According to HSE, cubic MgZrPdAg (F-43m, #216) has a ΔHf of -0.44 eV/atom.

According to MS-PBEl, rhombohedral NiCoO2 (R-3m, #166) has a ΔHf of -0.95 eV/atom.

According to PET-OMat-S (machine-learned potential), tetragonal ZrNbGe2Sb2 (P4mm, #99) has a ΔHf of -0.47 eV/atom.

At the GGA-PBEsol level, rhombohedral Ba2CoSn (R3m, #160) shows a ΔHf of -0.16 eV/atom.

At the HSE level, Rh2CuTi3 (Cmmm) shows a ΔHf of -0.64 eV/atom.

At the r2SCAN-L level, tetragonal Hf5Pd (P4/mmm, #123) shows a ΔHf of -0.20 eV/atom.

According to revTPSS, orthorhombic Na2GeBr4 (Cmmm, #65) has a ΔHf of -1.26 eV/atom.

At the r²SCAN level, tetragonal ordered Mg0.5Cd0.25Zn0.25Te (P-4m2, #115) shows a ΔHf of -0.80 eV/atom.

At the GGA-PBEsol level, rhombohedral CoNi3 (R-3m, #166) shows a ΔHf of 0.00 eV/atom.

At the BEEF-vdW level, MgSc2SiO6 (R-3) shows a ΔHf of -3.09 eV/atom.

At the LDA level, orthorhombic CuGaSeS (I212121, #24) shows a ΔHf of -0.57 eV/atom.

According to revTPSS, NaFe2BiO6 (R3) (remark: doubtful: it includes the strain energy of another functional's geometry) has a ΔHf of -1.25 eV/atom.

According to RPA@r2SCAN, CdB2GeO6 (R-3) has a ΔHf of -2.17 eV/atom.

According to GGA-PBEsol, NaIn3P2Se2 (P-4m2) has a ΔHf of -0.48 eV/atom.

At the SG4 level, Ba4Zn4SiGePb2 (Imm2) shows a ΔHf of -0.38 eV/atom.

At the HSE level, BaCdOSe (P63mc) (remark: doubtful: it includes the strain energy of another functional's geometry) shows a ΔHf of -1.79 eV/atom.

According to GGA-PBEsol, Ga4AlP2BiSb2 (Cm) has a ΔHf of -0.17 eV/atom.

At the TM level, rhombohedral Li2MoBr6 (R-3, #148) (remark: doubtful: it includes the strain energy of another functional's geometry) shows a ΔHf of -1.19 eV/atom.

According to HSE, Cd2Zn2S3Te (P3m1) has a ΔHf of -0.71 eV/atom.

At the r²SCAN level, orthorhombic Mo5Si (Cmmm, #65) shows a ΔHf of -0.05 eV/atom.

At the GGA-PBEsol level, monoclinic ordered Mg0.25Cd0.5Zn0.25S (Pm, #6) shows a ΔHf of -0.87 eV/atom.

According to optB88-vdW, monoclinic Na3Ag2AuC6 (C2/m, #12) has a ΔHf of 0.31 eV/atom.

According to PET-OMAD-S (machine-learned potential), trigonal SrSn2Se3 (P-3m1, #164) has a ΔHf of -0.95 eV/atom.

According to WC, rhombohedral ordered Ga0.5Al0.5Bi (R3m, #160) (remark: doubtful: it includes the strain energy of another functional's geometry) has a ΔHf of 0.07 eV/atom.